DFT results

PET-OMat-S (machine-learned potential) gives a freestanding sheet of trigonal ordered Zr0.5Ti0.5Br (space group P3m1, trigonal) (1-layer) (remark: doubtful: it includes the strain energy of another functional's geometry) an energy of formation of -0.92 eV/atom.
GGA-PBEsol predicts that orthorhombic ordered InScSe1.5Te1.5 (space group Imm2, orthorhombic) has an energy of formation of -0.76 eV/atom.
PBEsol+D3(BJ) predicts that trigonal ordered CdS0.5Se0.5 (space group P3m1, trigonal) (remark: doubtful: it includes the strain energy of another functional's geometry) has an energy of formation of -0.53 eV/atom.
LDA gives trigonal TiTa7Al2C6 (space group P3m1, trigonal) (remark: doubtful: it includes the strain energy of another functional's geometry) an energy of formation of -0.69 eV/atom.